## Al(N(CH3)2)(C2H5) adsorbed on Al-terminated D023-ZrAl3(110)
rev-vdW-DF2 results
shortest bond from adsorbate Al to surface Zr: 2.83 Å
shortest bond from adsorbate Al to surface Al: 2.86 Å
shortest bond from adsorbate N to surface Al: 2.00 Å
Al-C bond length within the adsorbate: 2.00 Å
C-C bond length within the adsorbate: 1.54 Å
Al-N bond length within the adsorbate: 1.99 Å